Simulation summary

Cl/TiN(100) at a coverage of 8.4 atoms/nm² on the initially bare surface, recoil ejection of Cl from the surface, kick along the outward normal to the Cl atom, which has 1 Cl-Ti bond to the surface and is outermost, 0.71 nm² cell at 0 K
functional: DFT-r2SCAN
length of its Cl-Ti bond to the surface (before the kick): 2.21 Å
Bader charge of the kicked Cl (before the kick): -0.49 e
mean Bader charge of the Ti bonded to it (before the kick): 1.93 e